We ran harmonic transition-state theory on RPBE//rev-vdW-DF2 on the formation of Ir(CH2CHCH2)2* and CH2CHCH2* from Ir(CH2CHCH2)3* on iridium (211) precovered with CO at an areal density of 7.7 × 10¹⁴ cm⁻² (lateral cell area: 1.82 nm²) (remark: may be too fast, as any rise to the separated fragments isn't counted; the reactant is unbound in this method, so this means little) and found that its log10 of the forward rate constant in s⁻¹ at 200 °C is 5.6, its log10 of the forward rate constant in s⁻¹ at 300 °C is 6.8 and its log10 of the forward rate constant in s⁻¹ at 400 °C is 7.6.